First-principles data

* Zr₃S(111) (space group P4₂/n): r2SCAN+rVV10 work function 3.51 eV
* BaIr₃Ga₂(101̄0) (space group P6/mmm): r2SCAN meta-GGA work function 2.58 eV
* T′-La2PdO4 (space group I4/mmm), (103) surface: r2SCAN meta-GGA work function 4.73 eV
* Hf4BN2 (space group Cmcm), (023) surface: r2SCAN meta-GGA work function 3.81 eV
* Zr5RuSb3 (space group P63/mcm), (11-22) surface: DFT (PBEsol) work function 3.86 eV
* Dy₂RuGe₂(001) (space group C2/m): r2SCAN meta-GGA work function 3.30 eV
* TiRhGe(210) (space group Pnma): r2SCAN meta-GGA work function 4.60 eV
* Mo₂RuB₂(021) (space group Pnnm): r2SCAN meta-GGA work function 4.23 eV